With PBEsol, we obtain for monoclinic zirconium titanate (space group P2/c) a shortest Zr nearest-neighbour distance of 2.047 Å and a first-shell Zr bond distance (max.) of 2.109 Å.